Compound; Symmetry; Functional; Remark; net magnetization [μ_B/atom]
CaSbBO5; C2/c; DFT-r2SCAN; -; 0.00
As3Sc7Se; P3m1; DFT-r2SCAN; the magnetic order is undecided; 0.10
In11Se36Si12Tl; P321; HSE06+D3; -; 0.00
F40Ge2Mg3Zn15; Pm; DFT-HSE06; -; 0.00
CsLu9In8Se18; C2/m; DFT-r2SCAN; -; 0.00
CFe2LaSi2; I4/mmm; DFT-PBEsol; -; 0.00
Sc5AgPb3; P63/mcm; DFT-r2SCAN; -; 0.22
AlS; P-62c; rev-vdW-DF2; -; 0.00
B2C4Ca; Amm2; DFT-HSE06; -; 0.00
BiO4V; P21/c; DFT-r2SCAN; -; 0.00
Al2STe2; P-3m1; r²SCAN+rVV10; -; 0.00
C3Cs2Hf4O6Zr2; P21/c; DFT-r2SCAN; -; 0.00
CdGaGeY; P-3m1; DFT-r2SCAN; -; 0.00
GaGe15N32Zn16; P1; DFT-r2SCAN; -; 0.00
AgAs6Cd2; I212121; DFT-r2SCAN; -; 0.00
CoNi2Sc2Si; C2/m; DFT-r2SCAN; -; 0.00